Computed values

Ti5Cu2Al3 (#2) / HSEsol / D(E) averaged from about 0.4 eV below to about 0.4 eV above E_F: 0.629 states/eV per atom
Pd5SnTe2, neutral Te-on-Pd antisite (12-fold site) in a sheet, 32-atom cell / HSE / D(E) averaged from about 0.4 eV below to about 0.4 eV above E_F: 0.403 states/eV per atom